First-principles data

ωB97M-V/SMD//B3LYP-D4 with no outer waters run on [Bi(NH3)3(H2O)5]³⁺ dissolved in water, distorted dodecahedral, singlet finished: lowest Bi–N(ammine) Wiberg bond index = 0.42, highest Bi-NH3 Wiberg bond index = 0.44, smallest Wiberg bond order among the Bi–OH2 bonds = 0.10, largest Bi–water Wiberg bond order = 0.17